Simulation summary

* amorphous In-Zn oxide (In:Zn = 1:2), O atom (neighbours Zn at 1.94 Å (which has 4 O), Zn at 1.97 Å (4 O), Zn at 2.00 Å (4 O), In at 2.24 Å (6 O)), defect-free, quenched sample 5, 1 eV broadening, energy scale calibrated to ZnO's measured peak: r²SCAN with half a core hole (remark: such values missed their lab check; a learned potential made the glass) onset of the O K-edge absorption (where the cross-section reaches 0.25 Mb) 531.87 eV, centroid of the O K-edge absorption (over 528 to 548 eV) 538.67 eV, peak energy of the O K-edge absorption (1st of 2 peaks) 536.4 eV, peak energy of the O K-edge absorption (2nd of 2 peaks) 540.6 eV
* amorphous In-Zn mixed oxide with a molar In-to-Zn ratio of 2:1, O atom (neighbours Zn at 2.13 Å (which has 4 O), In at 2.16 Å (6 O), In at 2.16 Å (5 O), In at 2.24 Å (6 O); 1.73 Å from the defect) at an O vacancy (charge +2; the missing O was bonded to 3 In and 1 Zn; nearest metals Zn at 2.0 Å, In at 2.4 Å, In at 2.5 Å, In at 2.6 Å and In at 3.3 Å), convolved with a 1 eV broadening function, energies calibrated on the observed peak of ZnO: LAK with a full core hole on r²SCAN geometries (remark: such values missed their lab check; a learned potential made the glass) onset of the O K-edge absorption (where the cross-section reaches 0.25 Mb) 531.35 eV, centroid of the O K-edge absorption (over 528 to 548 eV) 538.18 eV, peak energy of the O K-edge absorption (1st of 3 peaks) 533.8 eV, peak energy of the O K-edge absorption (2nd of 3 peaks) 539.6 eV, peak energy of the O K-edge absorption (3rd of 3 peaks) 542.8 eV